Computed values

HSE06 on r²SCAN geometries predicts that Mg interstitial in hydrogenated amorphous silicon carbonitride (a-SiCN:H, 21 at.% H) (in charge state +2, E_F = (E_VBM + E_CBM)/2, averaged over the most favourable site per cell) (remark: not checked against measurements; the glass is a bond-switching model; the guest binds to a flaw of the glass in some cells) has an E_sol (ref. free Mg atom) of -2.02 eV.

PBE0-D3(BJ)/SMD//B3LYP-D4 gives Si-C oxidation in Si(OH)₂F-CH₂SiH₃ (SiC or SiCO cluster model) by peroxyethanoic acid, aqueous (explicit solvation by 3 extra waters, 1 molar etchant, oxidation in more than one elementary step) (remark: this method missed its lab check; the change with temperature is unreliable) a log10 of the Eyring rate constant per bond (s⁻¹) at 80 °C and 1 M etchant of -8.1.

LC-ωPBE predicts that a dangling bond on an N atom bonded to three Ga, near the HfO₂–GaN(0001) interface (1.1 Å into the GaN from interface 2, the N face, (000-1), of GaN against HfO2, total charge 0, reaction: N• + H2 → N-H + H) (remark: one path at one site in one model; may include a change elsewhere in the stack; not checked against measurements) has a ΔE_rxn (separated reactants → separated products) of -0.16 eV.

HSE06 ΔSCF on r²SCAN+rVV10 geometries gives a C atom (in C2H5Zn; bonded to 2 H, C and Zn) of the adsorbed product of the step O-H* + ZnEt2 → O-ZnEt* + C2H6 on amorphous Al₂O₃ with 7.2 OH groups/nm² (θ = 0.90 nm⁻²) (remark: its lab check passed, but had no case like this; one small patch, and a learned potential made the glass; the surface is metastable, as it has a lower form; the product may have lower forms) a C 1s core-level binding energy (CLBE, from the surface's pre-adsorption vacuum level, aligned to one measured peak) of 289.41 eV.

HSE06 predicts that the P-F pair (P_{C}–F_{C}) in 4H-SiC (4H polytype, charge +1, spin 1/2, on the quasi-cubic site of C and the quasi-cubic site of C, about C1 symmetry, nucleus: C with 4 Si at 1.88 to 1.89 Å, 4.95 Å from the atom with the most spin) has an isotropic ¹³C hyperfine coupling constant of 27.8 MHz, a b(¹³C) (where A∥ = a + 2b) of 3.95 MHz, a spin density integrated over the atom's Voronoi cell of 0.036 electrons, an integrated s spin density inside the atomic PAW sphere of 0.004 electrons and a PAW-sphere p spin population of the atom of 0.021 electrons.

PBEsol on HSE06 geometries predicts that the O-Ti pair (Oᵢ–Ti_{Hf}) in ferroelectric orthorhombic HfO₂ (charge -1, spin 1/2, about C1 symmetry, nucleus: Ti with 7 O at 1.86 to 2.44 Å, part of the defect, 2.96 Å from the atom with the most spin) (remark: transition-metal guests' couplings missed their lab check; this charge is never the stable one; the electron may be partly the host's own) has an isotropic hyperfine parameter a for ⁴⁷Ti of 1.58 MHz and a dipolar hyperfine constant T for ⁴⁷Ti (A∥ = a_iso + 2T) of 0.20 MHz.

r²SCAN+rVV10 predicts that the etch step *RuF4 + *F → RuF5(g) (the Ru is an adatom, and takes F from the terrace) on Ru(10-10) with a terrace F coverage of 1.1 nm⁻² (surface unit cell of 0.92 nm²) (remark: its electronic state is in doubt; other bonds change too; r2SCAN+rVV10's magnetism here may be an artefact) has a ZPVE correction to the energy barrier measured from the first point of the pathway of -0.02 eV.

rev-vdW-DF2 predicts that an ordered monolayer of the carboxylic acid C19H38O2 (R-COOH → RCOO* + ½ H2, R = octadecyl) on Al(111) (clean surface) (grafting density 3.63 molecules/nm², 1 per simulation cell) has a number of gauche torsions along the tails, N_g of 0 per cell, a mean molecule–substrate bond count of 2 per molecule and a mean O_ads–Al_surf bond length of 1.92 Å.